[DFT-r2SCAN] C2Nb4Sn in #63: mean ε2 of the transitions between bands from 800 to 2500 nm = 44.9, mean absorption of a small sphere in water from 700 to 1350 nm = 4.5 μm² per μm³, mean absorption of a small sphere in water from 400 to 700 nm = 13.8 μm² per μm³
[DFT-r2SCAN] Nb2Ta2Ti in #166: mean ε2 of the transitions between bands from 800 to 2500 nm = 49.0, mean absorption of a small sphere in water from 700 to 1350 nm = 3.5 μm² per μm³, mean absorption of a small sphere in water from 400 to 700 nm = 16.6 μm² per μm³
[DFT-r2SCAN] BiCo6Y12 in #204: mean ε2 of the transitions between bands from 800 to 2500 nm = 29.3, mean absorption of a small sphere in water from 700 to 1350 nm = 4.8 μm² per μm³, mean absorption of a small sphere in water from 400 to 700 nm = 13.7 μm² per μm³
[DFT-r2SCAN] Al16Pd3Y4 in #123: mean ε2 of the transitions between bands from 800 to 2500 nm = 31.5, mean absorption of a small sphere in water from 700 to 1350 nm = 3.9 μm² per μm³, mean absorption of a small sphere in water from 400 to 700 nm = 10.7 μm² per μm³
[DFT-r2SCAN] LiNb10O18 in #14: mean ε2 of the transitions between bands from 800 to 2500 nm = 4.8, mean absorption of a small sphere in water from 700 to 1350 nm = 4.2 μm² per μm³, mean absorption of a small sphere in water from 400 to 700 nm = 12.7 μm² per μm³
[DFT-r2SCAN] Sc2GeN in P63/mmc: mean ε2 of the transitions between bands from 800 to 2500 nm = 26.6, mean absorption of a small sphere in water from 700 to 1350 nm = 5.5 μm² per μm³, mean absorption of a small sphere in water from 400 to 700 nm = 16.7 μm² per μm³
[DFT-r2SCAN] CPd3 in #167: mean ε2 of the transitions between bands from 800 to 2500 nm = 36.1, mean absorption of a small sphere in water from 700 to 1350 nm = 6.2 μm² per μm³, mean absorption of a small sphere in water from 400 to 700 nm = 17.0 μm² per μm³
[DFT-r2SCAN] As2GaNi7 in #139: mean ε2 of the transitions between bands from 800 to 2500 nm = 47.2, mean absorption of a small sphere in water from 700 to 1350 nm = 3.7 μm² per μm³, mean absorption of a small sphere in water from 400 to 700 nm = 20.8 μm² per μm³